DFT results

* HF2⁻-induced Si–N bond scission at the Si(NH2)2-NH unit of the silicon nitride model ring Si(NH2)2NH(SiH2NH)3 in water, explicit solvation by 3 further H2O, 1 mol dm⁻³ etchant, by an associative mechanism: ωB97M-V/SMD//B3LYP-D4 (remark: this method missed its lab check) E_elec(PC) rel. to isolated reactants -135.2 kJ mol⁻¹
* aqueous cleavage of the Si-Si bond of SiH(OSiH3)(SiH3)-SiH3 (a cluster model of silicon's native oxide) by water (helped by H3PO4), explicit solvation by 3 further H2O, 1 mol dm⁻³ etchant, by an associative mechanism: ωB97M-V/SMD//B3LYP-D4 (remark: this method missed its lab check) E_elec(PC) rel. to isolated reactants -126.0 kJ mol⁻¹